The (10-11) surface plane of Dy3CuSnSe7 in No. 173 was studied in r2SCAN+rVV10 (remark: may be polar), where its E_surf equals 0.79 J m⁻².